Simulation summary

Si25.8Al6.6B2.4O65.2 glass
functional: r²SCAN
remark: a learned potential made the glass
DC dielectric constant: 4.27

GeSbTeS glass (atomic ratio Ge:Sb:Te:S = 41:13:25:21)
functional: r2SCAN with HSE06's shift
remark: a learned potential made the glass
index of refraction at 1550 nm: 4.205